Calculated properties

r2SCAN predicts that an O atom (bonded to 1 In, 1 Ga and 1 Zn; to 1 Ga and 2 Zn without the defect; 3.01 Å from the defect) at interstitial H (charge -1; as H on metal; nearest metals Zn at 1.6 Å, Zn at 1.7 Å, Ga at 3.7 Å, In at 3.8 Å and Zn at 3.9 Å) in low-density amorphous InGaZnO₄ (4.75 g/cm³) (remark: not checked against measurements; a learned potential made the glass; usually not the lowest form at this charge; includes a lasting rearrangement of the glass; without the cell's charged background, about 0.2 eV higher per unit of positive charge; with the core hole its sign may differ) has an initial-state O 1s binding-energy shift (relative to its element's mean in the defect-free film) of -0.64 eV and an initial-state O 1s binding-energy shift (relative to the same atom without the defect) of 0.02 eV.